3C-silicon carbide (F$\bar{4}$3m), Se$_{C}$, q = +1, 1 unpaired spin by r²SCAN + T-matrix (remark: not checked against measurements; the defect's scattering is probably a little low; a weak resonance can come from the cell's size; leaves out scattering by the defect's spin or reorientation; sensitive to a small gap between the defect's levels) => frequency of resonant phonon scattering 5.1 THz